r²SCAN+rVV10 predicts that the Sr-Ag-Bi compound Sr8AgBi5 (I-4) has a ΔHf of -1.01 eV per atom. DFT-r2SCAN predicts that the Hf-Zr-In compound Hf5ZrIn6 (Immm) has a ΔHf of -0.29 eV per atom. DFT-r2SCAN predicts that the Sr-Ca-Au compound SrCaAu6 (Pm-3) has a ΔHf of -0.53 eV per atom. r²SCAN+rVV10 gives Rb3Ho2YS6 (C2/m) a ΔHf of -2.18 eV per atom. r²SCAN+rVV10 gives Cu3Te2O6F2 (C2/m) a ΔHf of -1.13 eV per atom. r²SCAN+rVV10 gives CsHgPo (Immm) a ΔHf of -0.67 eV per atom. r²SCAN+rVV10 predicts that C9H11Cd2NO13 (P-1) has a ΔHf of -0.92 eV per atom. DFT-r2SCAN predicts that Ag2AuSiS4 (I-42m) has a ΔHf of -0.29 eV per atom. DFT-r2SCAN gives Na3B3O7H2 (Pnma) a ΔHf of -2.18 eV per atom. r²SCAN+rVV10 predicts that C13H9Cu2IN4 (P21/m) has a ΔHf of 0.04 eV per atom. r²SCAN+rVV10 gives Na2Mg(SO4)2·16H2O (P-1) a ΔHf of -1.29 eV per atom. DFT-r2SCAN gives the Mg-Au-Ga compound Mg3Au4Ga7 (C2/m) a ΔHf of -0.25 eV per atom.